First-principles data

| compound | system | method | remark | transition level above valence band of InP (+1/0) [eV] |
|---|---|---|---|---|
| In dangling bond (backed by two P and one O) with Si in place of the In near the interface of Al2O3 on In-terminated InP(001) | bottom cation-terminated (001) InP/Al₂O₃ interface #2, site 0.3 Å into InP | r2SCAN meta-GGA | one site in one model; one charge is only metastable; the defect moves or rebonds away from this site; a nearby site is lower; a lower state of another sort isn't counted; the same calculation in HSE06 missed its lab check | 2.57 |